Calculated properties

RPBE//rev-vdW-DF2 gives NH2 adsorbed on Ru(0001) precovered with 1.3 (Cp) per nm² (1.59 nm² cell) (remark: the same calculation in rev-vdW-DF2 missed its lab check on clean surfaces) a formation energy w.r.t. NH₃(g) + H₂(g) of -0.10 eV. rev-vdW-DF2 predicts that O adatom on Mo(110) already carrying 1.8 CH₂CHCH₂ species/nm² (1.12 nm² cell) (remark: this method missed its lab check on clean surfaces) has a formation energy w.r.t. H₂O(g) + H₂(g) of -1.95 eV and a change in adsorption energy relative to the clean surface (positive = weaker binding) of -0.13 eV.